crystal & space group & case & functional & remark & result \\
\hline
tetragonal Ti$_8$Zn(1 1 0) slab & No. 139 & 12.2 Å film & WC & doubtful: it includes the strain energy of another functional's geometry & surface energy γ 2.08 J m-2 \\
tetragonal HfTa$_4$N$_4$ & No. 87 & - & GGA-PBEsol & - & density of electronic states g(E) within roughly 0.4 eV on either side of the Fermi level 0.404 states/eV per atom \\
hexagonal Mg$_2$Ni$_3$P(10$\bar{1}$0) slab & No. 194 & 4.2 Å film & PBEsol+DMFT & - & largest screened d-shell local moment in the paramagnetic phase 0.111 μ_B; maximum equal-time d-shell moment 0.942 μ_B; quasiparticle mass enhancement 1.319 \\
NaErO2 & R-3m & - & MS1 & - & theoretical largest E$_g$ near the Fermi energy 2.495 eV; theoretical gap between the highest occupied and lowest unoccupied levels 2.495 eV \\
cubic CuAl$_7$ & No. 225 & neutral aluminum vacancy (next to 10 Al and 2 Cu), 64-atom cell, Al-rich & MACE-MPA-0 (machine-learned potential) & - & E$_{form}$ 0.56 eV \\
orthorhombic Mg$_2$Cd$_2$ZnS$_5$ & No. 44 & chlorine-for-sulfur substitution (site 5 of 5), 1 in 15 & HSE & doubtful: it includes the strain energy of another functional's geometry & substitutional energy 1.44 eV \\
Mg2Zn3S4Se & Cm & neutral S vacancy (site 4 of 4), 30-atom cell, from the pure elements & GGA-PBEsol & doubtful: it relaxed to a cell whose proportions differ from the given one's by over 8% & E$_{form}$ 3.81 eV \\
cubic TiRuNiAl & No. 216 & - & r²SCAN & - & lattice constant a 5.959 Å \\